r²SCAN gives W at the Σ19 (331)[1-10] symmetric tilt grain boundary in fcc Cu (substituting for Cu 3.5 Å from the boundary plane, one solute atom per 1.11 nm²) (remark: this method missed its lab check) an E_seg relative to a substitutional site in bulk Cu (negative if bound) of 0.05 eV.